cubic Ti3VC4 (space group Pm-3m)
functional: DFT-PBEsol
remark: doubtful
mixing energy relative to TiC and VC in the Fm-3m structure: 5.527 meV/atom